At the r2SCAN+U level, Mg7NiO8 [P4/mmm] shows a shear modulus G of 131 GPa and a Young's modulus (Y) of 314 GPa.